Simulation summary

bare RuAl(110) surface, O atom (bonded to C, and to Al and Ru of the surface) of intact adsorbed EtCOOH, adsorbed at a surface density of 1.00 × 10¹⁴ per cm² by r2SCAN on r2SCAN+rVV10 geometries -> Q_Bader of O (ground state) -1.29 e, Bader charge on O in the core-hole state, including the charge of the hole -0.82 e, number of electrons gained by the adsorbate on core-hole formation from Bader analysis, which overestimates the charge transfer 0.60
SiBr3I adspecies on the Si termination of C54 TiSi2(111) by detailed balance with unit sticking on rev-vdW-DF2 (remark: this method missed its lab check on binding energies) -> desorption rate constant at 200 °C, log10(k/s⁻¹) 12.0, desorption rate constant at 300 °C, log10(k/s⁻¹) 12.8, desorption rate constant at 400 °C, log10(k/s⁻¹) 13.3
hydrogenated amorphous silicon-carbon alloy (a-SiC:H) with 42 at.% H (model composition Si40C44H60), reaction Si-C + H2O → Si-OH + H-C of one molecule with one Si-C bond, one typical bond, r(Si–C) = 1.86 Å, CN(attacked Si) = 1 H + 3 C, CN(leaving C) = 4 Si, θ at C = 95°, 104°, 109° relative to the bond by rev-vdW-DF2 on r2SCAN+rVV10 geometries (remark: barely checked against measurements; the glass is a bond-switching model; probably about 0.2 eV too low, to judge by coupled cluster on molecules) -> saddle-point energy (isolated molecule + pristine glass taken as zero) 2.37 eV, transition-state energy above the molecule's lowest state beside the bond 2.54 eV
Cu(111) with a terrace Br coverage of 4.6 nm⁻², etch step *CuBr + *Br → CuBr2(g) (the Cu is an adatom, and takes Br from the terrace), cell area 0.88 nm² by rev-vdW-DF2//r2SCAN+rVV10 (remark: not checked against measurements) -> ΔE to the adsorbed final state, prior to desorption -0.37 eV, E_rxn to the adsorbed product (lowest-energy configuration found) -0.52 eV
Re(0001) with a terrace F coverage of 8.6 nm⁻², etch step *ReF3 + *F → ReF4(g) (the Re is an adatom, and takes F from the terrace), cell area 1.05 nm² by RPBE//r2SCAN+rVV10 (remark: not checked against measurements; the open-shell product is less sure) -> ΔE to the separated products 1.91 eV, E_des of the gaseous product 2.28 eV
low quartz (SiO2), C_O defect, net charge +2 e by DFT-r2SCAN -> Bader partial charge q on one silicon atom lying 3.9 Å from the defect center 3.21 e, Bader partial charge q on one silicon atom lying 4.0 Å from the defect center 3.21 e
substitutional tungsten impurity on a host site 0.7 Å below the stepped (211) face of rhodium by RPBE on rescaled rev-vdW-DF2 geometries (remark: the same calculation in rev-vdW-DF2 missed its lab check on pure metals) -> ΔE_sub (W from W(s), Rh to Rh(s)) -0.68 eV, E_segr from a like site at 4.5 Å depth to this site (negative if exothermic) 0.21 eV
unsaturated Si bond (backing atoms Ge, Ge, O) in the vicinity of the boundary between HfO2/SiO2 and Si0.75Ge0.25(001) constrained to the Si in-plane lattice parameter, 0.4 Å into the Si0.75Ge0.25 from interface 4, the lower (001) face of Si0.75Ge0.25 against SiO2, total charge 0, reaction: Si-H + H2O → Si-OH + H2 by RPBE (remark: one path at one site in one model; not checked against measurements) -> barrier for the forward reaction 2.28 eV
Zr2Al2O7 in non-crystalline form, reaction Zr-O + H2O → Zr-OH + H-O of one molecule with one Zr-O bond, for cleavage of one 2.23 Å bond selected for a low transition-state energy, where the attacked Zr has 7 O neighbors and the departing O has 3 Zr neighbors, with angles of 87° and 146° to the bond at that O by PBE0-D3(BJ) on r2SCAN+rVV10 geometries (remark: the same calculation in r2SCAN+rVV10 missed its lab check on reaction energies; a learned potential made the glass; other bonds change too; the search is unsure in glasses with a metal; the molecule falls apart with no barrier) -> reaction energy ΔE referenced to the isolated molecule and the bare glass, negative if favorable -0.87 eV
am-InGaZnO4, O atom (bonded to 2 Ga and 2 Zn; 3.31 Å from the defect) at interstitial H (charge -1; as a hydroxyl; nearest metals Ga at 2.4 Å, Ga at 2.5 Å, Ga at 2.7 Å, In at 2.8 Å and Ga at 2.9 Å) by DFT-r2SCAN (remark: such values missed their lab check; a learned potential made the glass; it may ionize in a larger cell; metals trap two of the electrons, and in HSE06 such forms are almost never as stable as charge +1; the sign means little, as η is near 1) -> oxygen-17 quadrupolar coupling C_Q -1.54 MHz, η (EFG) 0.98
AlCl⁻ + NiPr2 channel of dissociative attachment to AlCl(NiPr2) in the gas phase by r2SCAN-D4//ωB97X-D3(BJ) (remark: not checked against measurements) -> thermodynamic threshold energy at 0 K 1.63 eV
AlBr* on Al-terminated Al3Ta(110) by RPBE//rev-vdW-DF2 (remark: the same calculation in rev-vdW-DF2 missed its lab check; the surface itself rearranges; some starts fell apart, so it may be short-lived) -> adsorption energy (negative values indicate binding) -1.14 eV, formation energy with Al(s), HBr(g) and H2(g) as reference states -0.83 eV
Al substituting on the Mo site at the (211) twin interface in C11b-type MoSi2, solute at the Mo site with the most free volume, 1 atom per 0.85 nm² by DFT-r2SCAN (remark: not checked against measurements) -> segregation energy from substitutional solution in the MoSi2 bulk (negative when the solute is bound) -1.01 eV
unpassivated Ru(0001) surface, reaction AlMe3 → AlMe2* + Me* (dissociative adsorption), surface supercell of 1.01 nm² by r2SCAN+rVV10 (remark: this method missed its lab check on barriers; no saddle was found; the barrier from the intact adsorbed state is unknown) -> forward barrier from the beginning of the reaction path 0.00 eV
gaseous tert-butanol (tBuOH), C atom (bonded to 3 H and C; one of 3 alike), molecule in vacuo by RPBE ΔSCF on r2SCAN+rVV10 geometries -> C 1s BE (vs. E_vac, one-point calibration to experiment) 290.49 eV, C 1s chemical shift referenced to the carbon atom bonded to 4 H in the free CH4 molecule -0.36 eV
indium-doped wurtzite AlN (8.33% of cation sites), (0001) thin film, in-plane biaxial strain 0%, one Al44In4N48 quasirandom supercell, homogeneous ferroelectric switching along the path through the planar h-BN-like configuration by r2SCAN+rVV10 -> average displacement of the anions with respect to the cations 1.196 angstrom, effective charge per anion over the polarization reversal path -2.97 e
Zr (space group P63/mmc), Cr replacing Zr at the I_2 fault, (0001) plane, by PBEsol on r2SCAN geometries (remark: not checked against measurements) -> segregation energy at the site closest to the fault plane (negative = bound) 0.030 eV, minimum segregation energy among sites near the fault, negative if attractive -0.092 eV
amorphous indium gallium oxide with an atomic In:Ga ratio of 1:5, O atom (of a hydroxyl; neighbours Ga at 1.88 Å (which has 4 O), In at 2.14 Å (6 O); H at 0.973 Å; 0.97 Å from the defect) at interstitial H (charge +1; as a hydroxyl; nearest metals Ga at 2.4 Å, Ga at 2.6 Å, In at 2.7 Å, Ga at 2.9 Å and Ga at 3.6 Å) by DFT-r2SCAN (remark: not checked against measurements; a learned potential made the glass; without the cell's charged background, about 0.2 eV higher per unit of positive charge; with the core hole its sign may differ) -> O 1s binding energy shift in the initial-state approximation, relative to the O mean in the pristine film 0.96 eV, O 1s binding energy shift in the initial-state approximation, relative to the same atom without the defect 1.01 eV
Si(110) surface with all other sites capped by H, band of the antisymmetric Si-H stretch of SiH3 bonded to Ge (one mode per cell) at the reacting site before the step SiH3* → SiH* + H2(g) (at two bonded surface atoms (Ge-SiH3 and Ge-H)), simulation cell of 1.3 nm² by r2SCAN+rVV10 (remark: not checked against measurements; this method's intensities are noisy on Si and Ge, and weak ones by twofold or more) -> surface-normal component of the infrared intensity per cell 0.1 km/mol
scandium interstitial in amorphous Al2O3, for q = 0, averaged over cells with only the lowest-energy site of each counted by PBEsol on r2SCAN geometries (remark: not checked against measurements; a learned potential made the glass; charge or spin leaves the guest in some cells; the glass settled further in some cells; this method may prefer other sites) -> dissolution energy relative to bulk Sc 0.49 eV, solution energy relative to a free scandium atom -4.05 eV
gas-phase dissociative electron attachment e⁻ + SiMe2F(NHSiMe3) → SiMe2(NHSiMe3)⁻ + F by PBE0-D3(BJ)//ωB97X-D3(BJ) (remark: not checked against measurements) -> thermodynamic threshold energy at 0 K 5.81 eV
gas-phase reaction GeFCl3 → GeCl3 + F by a collision-limit estimate on r2SCAN-D4//PBE0-D3(BJ) (remark: not checked against measurements) -> log10 k_∞ (s⁻¹), upper bound, 200 °C -36.2, log10 k_∞ (s⁻¹), upper bound, 300 °C -26.8, log10 k_∞ (s⁻¹), upper bound, 400 °C -20.2
V_O defect in the interface region of a-Al2O3 on a-InGaZnO4, 6.4 Å into the amorphous InGaZnO4 from interface 1, total charge 0, reaction: the O vacancy + H2 → 2 H on its cations by HISS (remark: one path at one site in one model; an end point may not be fully relaxed; not checked against measurements) -> E_IS − E(site⁰) − E(H2, gas) 0.42 eV, E_FS relative to neutral site + H2(g) 0.81 eV
bare NiAl(110) surface, reaction [C6H6N]* + Hf(NMe2)4 → NMe2* + [C6H6N]Hf(NMe2)3 (Hf(NMe2)4 = tetrakis(dimethylamido)hafnium) at a full inhibitor layer of aniline (bound by aniline → C6H6N* + ½ H2; 4.3 per nm²), in-plane cell area 0.92 nm², pressure of the gas 10 Pa by transition-state theory on r2SCAN+rVV10 (remark: not checked against measurements; an inhibitor lifts off the surface, over an unknown barrier; from a constrained structure, not a true saddle; its electronic state is in doubt; with estimated vibrations) -> log10 A (s⁻¹), reaction from the adsorbed state, 250 °C 8.5, log10 of the forward rate constant from the adsorbed state (s⁻¹) at 250 °C -35.6